compound; symmetry; method; result
AgCo₂La₂; Cmmm; r2SCAN; volume 22.7 Å³/atom
F₆K₄Mn(10-10) surface; R-3c; r2SCAN+U; surface energy 0.44 J/m2
Sr2CuCrO3S; P4/nmm; HSEsol; "largest atomic moment 2.27 μB; magnetisation 0.00 T; lead of parallel spins over the best other order -17 meV per magnetic atom"
C₆H₃O₄N₂Cl; P2₁/c; r2SCAN+rVV10; net magnetic moment 0.00 μB/atom